Relaxed structures from a DFT study of N on O's site next to N on O's site in Al2O3 (C2/m); on the O site with 3 Al at a mean 1.79 Å and the O site with 3 Al at a mean 1.79 Å

They can include metastable forms, forms that only their symmetry keeps from distorting, and reference structures, such as a clean host or a free molecule. Many lattices were held, and may come from another functional. Learned potentials proposed many of the starting structures, and made any amorphous part.

A supercell with the defect (76 Al, 2 N and 112 O atoms, charge -1, net moment 1 μB), relaxed in HSE06:
190
Lattice="1.3533 11.64 -5.4554 -10.4556 5.82 -5.4297 3.1978 7.275 10.8979" pbc="T T T"
Al -8.439 14.552 -9.274
Al -8.439 17.465 -9.27
O -8.065 11.655 -7.574
O -8.046 14.556 -7.565
O -8.049 17.462 -7.559
Al -5.217 13.103 -7.054
Al -5.219 16.01 -7.062
O -4.272 11.667 -6.766
O -4.28 14.559 -6.768
Al -8.35 10.193 -6.438
Al -8.353 13.1 -6.428
Al -2.436 14.551 -6.438
Al -8.35 16.008 -6.427
O -6.574 10.256 -5.823
O -0.58 11.671 -5.813
O -6.518 13.118 -5.813
O -6.511 16.012 -5.81
O -6.508 18.916 -5.812
O -8.505 8.734 -5.077
O -2.527 10.255 -5.063
O -8.522 11.676 -5.068
O -2.582 13.117 -5.074
O -8.503 14.565 -5.065
O -2.589 16.01 -5.079
Al -6.674 5.822 -4.452
Al -6.67 8.73 -4.462
Al -6.673 11.638 -4.451
Al -0.747 13.104 -4.455
Al -0.751 10.198 -4.447
Al -6.663 14.551 -4.448
Al -6.659 17.458 -4.448
Al -6.66 20.366 -4.449
N -4.829 8.729 -4.266
O 1.085 10.188 -4.127
O -4.829 11.667 -4.121
O 1.095 13.109 -4.126
O -4.82 14.558 -4.12
O -4.816 17.458 -4.123
Al -3.883 7.269 -3.875
Al -3.883 10.191 -3.876
Al -3.882 13.102 -3.833
Al -3.879 16.006 -3.83
O -6.985 4.358 -3.31
O -7.029 7.259 -3.307
O -1.056 8.732 -3.317
O -7.029 10.203 -3.307
O -1.04 11.66 -3.308
O -6.982 13.104 -3.311
O -1.06 14.56 -3.313
O -6.969 16.006 -3.309
O -6.959 18.908 -3.313
O -6.964 21.819 -3.315
O -3.478 4.361 -2.124
O -3.479 7.263 -2.14
O -3.478 10.2 -2.141
O -3.475 13.102 -2.125
O -3.474 16.004 -2.122
O -3.482 18.91 -2.128
Al -0.661 5.822 -1.605
Al -6.575 7.276 -1.62
Al -0.671 8.737 -1.613
Al -6.576 10.188 -1.619
Al -0.663 11.649 -1.602
Al -6.57 13.094 -1.607
Al -0.667 14.555 -1.603
Al -6.567 16 -1.602
Al -0.67 17.462 -1.605
Al -6.566 18.904 -1.605
Al -6.584 21.815 -1.603
O 0.266 4.364 -1.316
O -5.637 5.824 -1.316
O 0.26 7.285 -1.316
O -5.638 8.731 -1.335
O 0.264 10.19 -1.313
O -5.636 11.64 -1.32
O 0.269 13.103 -1.309
O -5.629 14.547 -1.315
O 0.266 16.01 -1.311
O -5.625 17.45 -1.318
O -5.638 20.363 -1.32
Al -3.792 5.825 -1.001
Al -3.79 8.732 -1.029
Al -3.79 11.638 -1.001
Al 2.11 13.1 -0.996
Al -3.784 14.549 -0.982
Al -3.785 17.456 -0.983
Al -3.797 20.365 -0.989
O -1.951 2.922 -0.359
O -1.956 5.823 -0.359
O -1.964 8.734 -0.367
O -7.863 10.185 -0.357
O -1.958 11.643 -0.359
O -7.862 13.093 -0.356
O -1.956 14.55 -0.352
O -1.958 17.461 -0.354
O -3.947 7.274 0.366
O -3.948 10.185 0.365
O 1.958 11.643 0.369
O -3.947 13.092 0.371
O 1.958 14.55 0.369
O -3.94 16.001 0.38
O -3.948 18.912 0.372
O -3.954 21.813 0.371
Al -2.108 4.37 1.002
Al -2.12 7.279 0.996
Al -2.12 10.187 0.994
Al -8.015 11.635 1.008
Al -2.114 13.098 1.014
Al -2.114 16.003 1.042
Al -2.113 18.91 1.013
O -0.267 4.372 1.332
O -0.28 7.285 1.33
O -6.17 8.725 1.323
O -0.275 10.189 1.328
O -6.174 11.632 1.321
O -0.268 13.095 1.333
O -6.169 14.546 1.325
O -0.266 16.004 1.346
O -6.165 17.45 1.329
O -0.267 18.912 1.329
O -6.17 20.371 1.328
Al 0.68 2.92 1.615
Al 0.662 5.832 1.617
Al -5.234 7.273 1.618
Al 0.662 8.735 1.614
Al -5.237 10.18 1.615
Al 0.666 11.641 1.62
Al -5.242 13.086 1.615
Al 0.671 14.547 1.631
Al -5.234 15.998 1.625
Al 0.671 17.459 1.632
Al -5.244 18.913 1.618
O -2.423 5.824 2.14
O -2.43 8.732 2.134
O -2.429 11.633 2.137
O -2.426 20.374 2.136
O -2.426 14.535 2.153
O -2.425 17.473 2.152
O 1.059 2.916 3.327
O 1.055 5.827 3.326
O 1.064 8.73 3.321
O -4.845 10.175 3.325
O 1.077 11.631 3.323
O -4.865 13.075 3.32
O 1.124 14.533 3.319
O -4.848 16.003 3.33
O 1.125 17.476 3.319
O 1.08 20.377 3.322
Al -2.025 8.729 3.842
Al -2.022 11.634 3.845
Al -2.021 14.545 3.888
Al -2.021 17.465 3.887
O -1.089 7.277 4.136
O -1.085 10.178 4.132
O -7 11.627 4.138
O -1.075 13.069 4.133
O -6.989 14.548 4.139
N -1.076 16.005 4.28
Al 0.756 4.368 4.461
Al 0.755 7.277 4.46
Al 0.759 10.185 4.46
Al -5.158 11.632 4.467
Al 0.768 13.097 4.463
Al -5.153 14.537 4.459
Al 0.765 16.005 4.473
Al 0.77 18.913 4.464
O -3.315 8.725 5.092
O 2.599 10.171 5.077
O -3.322 11.618 5.086
O 2.617 13.059 5.08
O -3.376 14.48 5.075
O 2.6 16.001 5.088
O 0.604 5.819 5.824
O 0.606 8.723 5.822
O 0.614 11.617 5.825
O -5.325 13.064 5.825
O 0.67 14.479 5.835
Al 2.445 8.727 6.439
Al 2.448 11.635 6.44
Al 2.446 14.541 6.45
Al -3.469 10.184 6.45
O -1.624 10.175 6.78
O -1.632 13.068 6.778
Al -0.685 8.725 7.074
Al -0.687 11.632 7.066
O 2.144 7.273 7.571
O 2.142 10.179 7.578
O 2.16 13.08 7.587
Al 2.534 7.27 9.282
Al 2.535 10.184 9.287
